compound	symmetry	case	lab value	theory	remark	electron-phonon resistivity at 300 K [μΩ cm]
Al3 Mo1 Ru4	No. 123	-	-	GGA-PBEsol	-	13.3
Ta2Nb2CN	Imm2	-	-	r²SCAN	doubtful	158.8
Cu5 In1	No. 155	-	-	r²SCAN	-	4.5
white tin (Sn)	-	uniaxially strained by -3.6% along [100]	unstrained Sn (white, I41/amd): resistivity = 11 μΩ cm (298 K)	GGA-PBEsol	-	9.9
Mg1 Rh1 Ru1 Ti1	No. 216	-	-	GGA-PBEsol	-	11.9
C2 Nb3 Si2 V1	No. 6	-	-	r²SCAN	-	33.2
Y2AgGe	Amm2	on the lattice of Y2AgSi	-	r²SCAN	-	43.0
Ag1 Cu2 Mg3	No. 123	-	-	r²SCAN	-	4.3
Cu3 Ru3 W2	No. 38	-	-	r²SCAN	-	39.9
Ge1 In1 Y2	No. 38	in the La₂InGe lattice	-	GGA-PBEsol	-	53.9
TaRu7	P-6m2	-	-	r²SCAN	-	15.8
Ag2 Hf1 Zn1	No. 225	-	-	GGA-PBEsol	-	29.8
Ag2 Cu3 Ge1	No. 166	-	-	r²SCAN	-	12.1
Mo1 Nb1 Si1 Ti1	No. 99	in the TiNbMoGa lattice	-	r²SCAN	-	42.8
Ag1 Cu1 Pd1 Sn1	No. 119	-	-	GGA-PBEsol	-	10.4
Cu1 Ga2 Ta1	No. 123	-	-	GGA-PBEsol	-	8.4